Calculated properties

We ran DFT (PBEsol) on InAl3As2Sb2 in #6 and found that its mean distance from Al to its 4 nearest neighbours is 2.574 Å.

We ran DFT (PBE) on Al5GaAs4Sb2 in #1 and found that its mean distance from Al to its 4 nearest neighbours is 2.556 Å.

We ran DFT (PBE) on Al2In2PAs3 in #25 and found that its mean distance from Al to its 4 nearest neighbours is 2.479 Å.

When aluminum indium gallium arsenide (AlInGaAs3) in #1 is calculated with DFT (PBEsol), the mean distance from Al to its 4 nearest neighbours is 2.464 Å.

We ran r2SCAN+D3(BJ) on Tl3Al3Se5Te in Cm and found that its mean distance from Al to its 4 nearest neighbours is 2.506 Å.

When AlGa5P2As4 in #1 is calculated with DFT (PBEsol), the mean distance from Al to its 4 nearest neighbours is 2.427 Å.

We ran DFT (PBEsol) on AlInPAs in #24 and found that its mean distance from Al to its 4 nearest neighbours is 2.415 Å.

When Al6P2As3Sb in Cm is calculated with r2SCAN meta-GGA, the mean distance from Al to its 4 nearest neighbours is 2.466 Å.